clean, distorted cubic TaN(100) surface, N atom (bonded to N, and to Ta of the surface) of intact adsorbed N2O, coverage 0.65 per nm²
functional: r2SCAN+rVV10
remark: the thin slab distorts; the surface is metastable, as it has a lower form; at best metastable, as a reacted form is lower
bonded N–N distance: 1.37 angstrom
r(N_ads–Ta_surf): 1.89 angstrom
height h above the top non-H atom of the adsorbate-free slab: 1.7 angstrom

beta-Si3N4 [P63/m], interstitial N, charge +1, C1 symmetry
functional: r2SCAN
remark: the structure may be metastable in r2SCAN
N–N bond length at the defect: 1.246 angstrom
total magnetic moment (spin contribution): 0 μ_B

wurtzite gallium nitride [P6₃mc, No. 186], native N interstitial (Nᵢ), charge 0, Cs symmetry
functional: r2SCAN
N–N bond length at the defect: 1.351 angstrom
total magnetic moment (spin contribution): 1 μ_B

bare Ir(111), N atom (bonded to N and O) of intact adsorbed N2O, coverage 0.98 per nm²
functional: r2SCAN+rVV10
remark: at best metastable, as a reacted form is lower
bonded N–N distance: 1.20 angstrom
r(N-O): 1.34 angstrom
height h above the top non-H atom of the adsorbate-free slab: 2.7 angstrom

bare NiSi(010), in the setting Pnma, whose b is the shortest axis, N atom (bonded to N) of intact adsorbed N2, coverage 0.89 per nm²
functional: r2SCAN+rVV10
remark: the thin slab distorts; the surface is metastable, as it has a lower form
bonded N–N distance: 1.10 angstrom
height h above the top non-H atom of the adsorbate-free slab: 3.1 angstrom